First-principles data

At the DFT-HSE06 level, Cd3HgZn2Te6 (P3m1) (at 1 GPa) shows a relative volume change of -2.256 %.